Calculated properties

## triclinic CaCo₂(P₂O₇)₂ [P1, #1]
r²SCAN+U results
energy offset ΔE to the next same-spin valence band: 0.00 eV

## hexagonal SrRh₆SiSb₃ [P6̄m2, #187]
r²SCAN results
V_zz at the Sb nucleus: 11.7 ×10²¹ V/m²
Sb quadrupolar asymmetry parameter η_Q: 0.68
magnitude of e²qQ/h at the Sb site: 154 MHz
maximum antimony nuclear quadrupole resonance (NQR) frequency: 42.9 MHz

## SrAg7Al5 [Imm2]
r²SCAN results
bare Drude plasma energy: 4.27 eV
smallest principal Drude plasma energy ħω_p: 3.67 eV
lowest plasmon frequency: 8.78 eV
plasmonic quality factor −ε_1/ε_2 at 633 nm: 0.63
solar-weighted absorptance of an optically thick sample: 29 %
visible light transmittance of a 10 nm film: 21 %

## pyrochlore Lu₂V₂O₇
r²SCAN+U results
longitudinal sound velocity v_L: 6.78 km/s
transverse sound velocity: 3.63 km/s
mean sound velocity v_m: 4.05 km/s
Debye temperature T_D: 541 K
minimum lattice thermal conductivity κ_min: 1.6 W m⁻¹ K⁻¹